Simulation summary

Formula & Space group & System & Theory & Result \\
\hline
N (nitrogen) & P6$_{3}$/mmc, No. 194 & +3% uniaxial deformation along [11$\bar{2}$0] & r2SCAN+rVV10 & energy difference ΔE with respect to the unstrained lattice 0.070 meV atom⁻¹; uniaxial normal stress (compression negative) 0.130 GPa \\
beta-platinum(IV) oxide & - & -3% uniaxial deformation along [001] & PET-OMAD-S+D3(BJ) (machine-learned potential) & energy difference ΔE with respect to the unstrained lattice 10.19 meV atom⁻¹; uniaxial normal stress (compression negative) -10.42 GPa \\
ordered Hf$_{0.5}$Zr$_{0.5}$S$_{2}$ & P2/m, No. 10 & (001) biaxial strain, ε$_{∥}$ = -2.4%, ε$_{⊥}$ = 0 & r2SCAN+D3(BJ) & energy difference ΔE with respect to the unstrained lattice 9.442 meV atom⁻¹; ⟨σ$_{∥}$⟩ (tension positive) -2.863 GPa \\
SrMg2As2 & P-3m1 & +1.5% uniaxial strain along [0001] & PET-OMAD-S (machine-learned potential) & energy difference ΔE with respect to the unstrained lattice 1.200 meV atom⁻¹; uniaxial normal stress (compression negative) 1.034 GPa \\
Rb2ZrCl2I4 & C2/m & +1.5% biaxial strain in the (001) plane, other dimensions held & PBEsol & energy difference ΔE with respect to the unstrained lattice 1.520 meV atom⁻¹; ⟨σ$_{∥}$⟩ (tension positive) 0.417 GPa \\
epsilon-indium(III) sulfide & - & +1% (10$\bar{1}$0) biaxial strain & WC & energy difference ΔE with respect to the unstrained lattice 1.638 meV atom⁻¹; ⟨σ$_{∥}$⟩ (tension positive) 1.049 GPa \\
CsK4CuO2Se & P4/mmm & +1.5% uniaxial strain along [001], other dimensions held & r2SCAN+D3(BJ)-ATM & energy difference ΔE with respect to the unstrained lattice 1.237 meV atom⁻¹; uniaxial normal stress (compression negative) 0.897 GPa \\
CuAu-ordered Ga$_{0.5}$Al$_{0.5}$N & - & strained +2.25% in shear between [100] and [001] & PET-OMAD-S (machine-learned potential) & energy difference ΔE with respect to the unstrained lattice 2.564 meV atom⁻¹; stress in shear 3.342 GPa \\
CsKSb$_{2}$SSe$_{3}$ & P1, No. 1 & -2.25% (001) biaxial strain & SevenNet-0 (machine-learned potential) & energy difference ΔE with respect to the unstrained lattice 1.945 meV atom⁻¹; ⟨σ$_{∥}$⟩ (tension positive) -0.363 GPa \\
CaGaH$_{5}$ & P2$_{1}$, No. 4 & +3% (001) biaxial strain & PBEsol & energy difference ΔE with respect to the unstrained lattice 4.570 meV atom⁻¹; ⟨σ$_{∥}$⟩ (tension positive) 2.322 GPa \\
CuAgB$_{2}$S$_{2}$Se$_{2}$ & C2, No. 5 & +1.6% (010) biaxial strain & PET-OMat-S (machine-learned potential) & energy difference ΔE with respect to the unstrained lattice 2.507 meV atom⁻¹; ⟨σ$_{∥}$⟩ (tension positive) 1.514 GPa \\
MgAg$_{2}$SiTe$_{4}$ & I$\bar{4}$2m, No. 121 & -1% (100) biaxial strain & MACE-MPA-0 (machine-learned potential) & energy difference ΔE with respect to the unstrained lattice 0.711 meV atom⁻¹; ⟨σ$_{∥}$⟩ (tension positive) -0.353 GPa \\
In$_{6}$P$_{4}$SbAs & Cm, No. 8 & +3% (010) biaxial strain & r2SCAN & energy difference ΔE with respect to the unstrained lattice 17.94 meV atom⁻¹; ⟨σ$_{∥}$⟩ (tension positive) 3.380 GPa \\
zinc-blende mercuric telluride & - & +0.5% (110) biaxial strain & PBEsol+SOC & energy difference ΔE with respect to the unstrained lattice 0.313 meV atom⁻¹; ⟨σ$_{∥}$⟩ (tension positive) 0.332 GPa \\
CsBrF$_{6}$ (caesium hexafluorobromate) & R$\bar{3}$m, No. 166 & +2.25% (11$\bar{2}$0) biaxial strain & r2SCAN+D4 & energy difference ΔE with respect to the unstrained lattice 1.369 meV atom⁻¹; ⟨σ$_{∥}$⟩ (tension positive) 0.509 GPa \\
ordered MgS$_{0.5}$Te$_{0.5}$ & R3m, No. 160 & +4.5% (0001) biaxial strain & LAK & energy difference ΔE with respect to the unstrained lattice 29.32 meV atom⁻¹; ⟨σ$_{∥}$⟩ (tension positive) 3.477 GPa \\